1. Si-I, S–Sn complex (S_Si–Sn_Si), net spin 1 μB at charge +1 and 0 μB at charge 0: DD-r²SCAN configuration-coordinate difference ΔQ between the q = +1 and q = 0 equilibrium geometries 0.37 amu^½ Å, max. atomic displacement, +1/0 0.02 Å
2. 4H-SiC, carbon–silicon divacancy (V_C–V_Si), on the hexagonal site of C and the quasi-cubic site of Si, net spin 0 μB at charge -2 and 1 μB at charge -3: HSE06 hybrid DFT configuration-coordinate difference ΔQ between the q = -2 and q = -3 equilibrium geometries 1.62 amu^½ Å, max. atomic displacement, -2/-3 0.18 Å
3. beta-Si3N4 (P6_3/m), N antisite on the Si site, net spin 0 μB at charge +1 and 1 μB at charge 0: HISS configuration-coordinate difference ΔQ between the q = +1 and q = 0 equilibrium geometries 3.47 amu^½ Å, max. atomic displacement, +1/0 0.46 Å
4. an O vacancy near the interface of amorphous SiO2 on amorphous InGaZnO4 (model 2), 5.2 Å into the amorphous InGaZnO4 from interface 1, at a site bonded to 1 Ga + 1 In + 2 Zn: HSE06 hybrid DFT (remark: one site in one model; the glass itself may hold the carrier; a nearby site is lower; a lower state of another sort isn't counted; not converged with the cell's size; a lower structure may be missing; this method missed its lab check; includes rebonding) configuration-coordinate difference ΔQ between the +2 and 0 charge states 19.5 amu^½ Å